Calculated properties

Task: estimate the r2SCAN result for ScTa₂C₃ in Immm.
Answer: bulk modulus 282 GPa

Task: estimate the r2SCAN result for Ti₅AlSb₃ in Cmcm.
Answer: bulk modulus 115 GPa

Task: estimate the r2SCAN result for Pd6SiAs in Pmc21.
Answer: bulk modulus 161 GPa

Q: What does r2SCAN give for Co₂TaAl in P6₃/mmc?
A: The bulk modulus is 187 GPa.

Q: What does r2SCAN+U give for Ge2MoO6 in C2/c?
A: The bulk modulus is 81 GPa.

Task: estimate the r2SCAN+rVV10 result for Ti₃Hg₂B₄ in P-3m1.
Answer: bulk modulus 164 GPa

Task: estimate the r2SCAN result for La2SnF8 in R-3m.
Answer: bulk modulus 107 GPa

Task: estimate the r2SCAN result for NbRh3Ga2 in P4/mmm.
Answer: bulk modulus 226 GPa